[RPBE] near-interface Ga dangling bond with three As back-bonds at HfO₂/GaAs(110), 1.0 Å into the GaAs from interface 2, the lower (110) face of GaAs against HfO2, total charge 0, reaction: Ga• + H2O → Ga-OH + H (remark: one path at one site in one model; the released atom ends up bonded, not free; the reactants have a lower arrangement; not checked against measurements): forward barrier = 0.32 eV, reaction energy (final less initial state) = -0.26 eV
[r²SCAN+rVV10] an O vacancy near the interface of HfO2/SiO2 on Si0.75Ge0.25(001) strained to Si, 2.6 Å into the amorphous SiO2 from interface 1, the upper (001) face of Si0.75Ge0.25 against SiO2, total charge 0, reaction: among the atoms of Si-Si + H2O, a step that breaks Si-H and O-H and forms Si-H and O-H (remark: one path at one site in one model; a more direct path may be much lower; not checked against measurements): forward barrier = 2.99 eV, reverse barrier = 2.97 eV
[r²SCAN] V_O defect in the interface region of a-La₂O₃ on a-HfO₂, 0.5 Å into the amorphous La2O3 from interface 1, total charge 0, reaction: the O vacancy + H2 → 2 H on its cations (remark: one path at one site in one model; the start was held apart, and is no minimum; the H2 is bound to the site; a doubtful saddle; no saddle lies above both ends; not checked against measurements): forward barrier = 0.00 eV
[r²SCAN+rVV10] SiO₂ on a Si(001) substrate, Si dangling bond (backed by three Si, a model of the Pb1 centre) near the interface, 0.6 Å into the Si from interface 2, total charge 0, reaction: Si-H + H2S → Si-SH + H2 (remark: one path at one site in one model; the reactants have a lower arrangement; not checked against measurements): forward barrier = 1.39 eV, reaction energy (final less initial state) = -0.47 eV
[r²SCAN] a Si dangling bond (backed by one Ge, one O and one Si) near the interface of HfO2/SiO2 on Si0.5Ge0.5(001) strained to Si, 0.7 Å into the Si0.5Ge0.5 from interface 1, the upper (001) face of Si0.5Ge0.5 against SiO2, total charge 0, reaction: Si-H → bare Si + H in a nearby bond (remark: one path at one site in one model; the same calculation in HSE06 missed its lab check): forward barrier = 3.08 eV, reverse barrier = 0.84 eV, reaction energy (final less initial state) = 2.24 eV
[HISS] Ge dangling bond with mixed back-bonding (two O, one Ge) near GeO₂-covered Ge(001), model 2, 1.1 Å into the amorphous GeO2 from interface 1, total charge 0, reaction: Ge• + NH3 → Ge-NH2 + H (remark: one path at one site in one model; the bonds that change differ from those named; the released atom ends up bonded, not free; a carrier stays in the bands, so the reacting atoms have another charge; not checked against measurements): forward barrier = 1.63 eV, reverse barrier = 1.13 eV, reaction energy (final less initial state) = 0.51 eV